Simulation summary

compound	symmetry	method	volume per atom [Å³/atom]
Ti3Rh2Cu	P-3m1	r²SCAN	14.7